First-principles data

B6GdMnNi (Imm2)
functional: r2SCAN
K0: 221 GPa

C2ThU (R-3m)
functional: r2SCAN
remark: the magnetic order is undecided
magnetic moment per atom: 0.0 μ_B/atom

AlLiS2 (P2/m)
functional: r2SCAN
ΔHf: -1.4 eV per atom

Al2Na2O7Sb2 (P-3m1)
functional: a calculation of effective masses (r²SCAN on HSE06's structure, without spin-orbit coupling)
⟨mh*⟩: 1.97 mₑ
electron density-of-states effective mass: 1.05 mₑ
effective electron mass mn* in the direction of lowest mass: 0.58 mₑ
electron effective mass in the heaviest direction: 0.95 mₑ
splitting between the lowest and next conduction bands at the conduction band minimum: 1.79 eV
density of states effective mass of holes mdh: 2.90 mₑ

GaLiO6Si2 (C2)
functional: r²SCAN, an upper bound
polar well depth: 1.1 meV atom⁻¹
polarisation reversal barrier: 1.1 meV atom⁻¹

CdS (P63/mmc)
functional: HSE06+D3
ΔHf: -0.7 eV per atom
observed: CdS (P63mc): formation enthalpy = -144 kJ/mol, or -0.746 eV/atom (298 K)

Pb3Pt7Se12 (Cm)
functional: HSE06
computed minimum direct band gap: 1.25 eV
ρ: 8.71 g/cm3

AlGeSc (I4/mmm)
functional: r2SCAN
ΔHf: -0.6 eV per atom

WC-type SZr
functional: r2SCAN
ρ: 5.72 g/cm3
E_compound − E_competing phases: -196 meV atom⁻¹
cohesion energy: 6.18 eV per atom
density of states at the Fermi level: 0.07 per eV per atom

NaO4ScTi (Pnma), window: 120 400
functional: r2SCAN
maximum zone-center phonon frequency without the nonanalytic correction: 785 1/cm

RuSeS (P213)
functional: r2SCAN
magnetic moment per atom: 0.0 μ_B/atom

H6LiMnSr2 (Fm-3m)
functional: r²SCAN+rVV10
magnetic moment per atom: 0.0 μ_B/atom

elpasolite Cs2F6KLu
functional: r2SCAN
magnetic moment per atom: 0.0 μ_B/atom

AgBaP (P63/mmc)
functional: r²SCAN+rVV10
remark: without LO-TO splitting
highest Γ-point phonon frequency: 226 1/cm

KO6ScSn2 (C2/m)
functional: r2SCAN
V/N: 15 Å³ per atom

AlO3Rh (C2/m)
functional: r2SCAN
remark: without LO-TO splitting
highest Γ-point phonon frequency: 798 1/cm